Calculated properties

1. Mn2(HPO3)F2 (Pnma): r²SCAN+U Néel temperature TN 25 K, magnetic transition temperature from mean-field theory (MFT) 39 K, ΘCW -41 K, energy span of the magnon dispersion 4.4 meV, maximum spin-wave velocity 1.4 km/s
2. gold (Au) (R-3m): r2SCAN N(EF) with SOC 0.29 per eV per atom